Computed values

Formula & System & Functional & Remark & Isotropic hyperfine coupling constant of ¹⁷⁷Hf [MHz] & Dipolar ¹⁷⁷Hf hyperfine coupling constant T (A∥ = a$_{iso}$ + 2T) [MHz] \\
\hline
ferroelectric orthorhombic hafnium oxide & La$_{Hf}$–H$_{i}$ pair, charge +1, spin 1/2, about C1 symmetry, nucleus: Hf with 7 O at 2.02 to 2.24 Å, 2.11 Å from the atom with the most spin & PBEsol on HSE06 geometries & a lower, rearranged state exists; the electron may be partly the host's own; the isotropic part lacks core polarization & -17.1 & -0.77 \\